Computed values

Compound; System; Method; Remark; Result
gaseous Mo(NtBu)F2; name: (tert-butylimido)difluoromolybdenum; G0W0@ωB97X-D3(BJ)//ωB97X-D3(BJ); not checked against measurements; "binding energy of occupied level 19 (counted from the highest, with levels of like energy grouped) 15.8 eV; binding energy of occupied level 20 (counted from the highest, with levels of like energy grouped) 16.3 eV; binding energy of occupied level 21 (counted from the highest, with levels of like energy grouped) 18.4 eV; binding energy of occupied level 22 (counted from the highest, with levels of like energy grouped) 22.9 eV; binding energy of occupied level 23 (counted from the highest, with levels of like energy grouped) 23.6 eV; binding energy of occupied level 24 (counted from the highest, with levels of like energy grouped) 27.4 eV"
gaseous Si(OtBu)3; name: tris(tert-butoxo)silicon; G0W0@ωB97X-D3(BJ)//ωB97X-D3(BJ); not checked against measurements; "binding energy of occupied level 19 (counted from the highest, with levels of like energy grouped) 18.6 eV; binding energy of occupied level 20 (counted from the highest, with levels of like energy grouped) 19.6 eV; binding energy of occupied level 21 (counted from the highest, with levels of like energy grouped) 22.4 eV; binding energy of occupied level 22 (counted from the highest, with levels of like energy grouped) 25.0 eV; binding energy of occupied level 23 (counted from the highest, with levels of like energy grouped) 30.3 eV; binding energy of occupied level 24 (counted from the highest, with levels of like energy grouped) 31.0 eV"
gaseous PtCl2(cod); name: dichloro(1,5-cyclooctadiene)platinum; G0W0@ωB97X-D3(BJ)//ωB97X-D3(BJ); not checked against measurements; "binding energy of occupied level 19 (counted from the highest, with levels of like energy grouped) 18.3 eV; binding energy of occupied level 20 (counted from the highest, with levels of like energy grouped) 19.2 eV; binding energy of occupied level 21 (counted from the highest, with levels of like energy grouped) 20.7 eV; binding energy of occupied level 22 (counted from the highest, with levels of like energy grouped) 22.6 eV; binding energy of occupied level 23 (counted from the highest, with levels of like energy grouped) 23.0 eV; binding energy of occupied level 24 (counted from the highest, with levels of like energy grouped) 23.1 eV"
gaseous Mo(NtBu)2F2; name: bis(tert-butylimido)difluoromolybdenum; G0W0@ωB97X-D3(BJ)//ωB97X-D3(BJ); not checked against measurements; "binding energy of occupied level 19 (counted from the highest, with levels of like energy grouped) 16.0 eV; binding energy of occupied level 20 (counted from the highest, with levels of like energy grouped) 18.1 eV; binding energy of occupied level 21 (counted from the highest, with levels of like energy grouped) 22.6 eV; binding energy of occupied level 22 (counted from the highest, with levels of like energy grouped) 23.2 eV; binding energy of occupied level 23 (counted from the highest, with levels of like energy grouped) 27.0 eV; binding energy of occupied level 24 (counted from the highest, with levels of like energy grouped) 34.8 eV"
gaseous Ru(CO)4(thf); name: tetracarbonyl(tetrahydrofuran)ruthenium; G0W0@ωB97X-D3(BJ)//ωB97X-D3(BJ); not checked against measurements; "binding energy of occupied level 19 (counted from the highest, with levels of like energy grouped) 24.8 eV; binding energy of occupied level 20 (counted from the highest, with levels of like energy grouped) 25.9 eV; binding energy of occupied level 21 (counted from the highest, with levels of like energy grouped) 32.9 eV; binding energy of occupied level 22 (counted from the highest, with levels of like energy grouped) 34.1 eV"
gaseous IrCp(vtms); name: (cyclopentadienyl)(vinyltrimethylsilane)iridium; G0W0@ωB97X-D3(BJ)//ωB97X-D3(BJ); not checked against measurements; "binding energy of occupied level 19 (counted from the highest, with levels of like energy grouped) 15.8 eV; binding energy of occupied level 20 (counted from the highest, with levels of like energy grouped) 17.8 eV; binding energy of occupied level 21 (counted from the highest, with levels of like energy grouped) 18.2 eV; binding energy of occupied level 22 (counted from the highest, with levels of like energy grouped) 18.4 eV; binding energy of occupied level 23 (counted from the highest, with levels of like energy grouped) 21.8 eV; binding energy of occupied level 24 (counted from the highest, with levels of like energy grouped) 22.4 eV"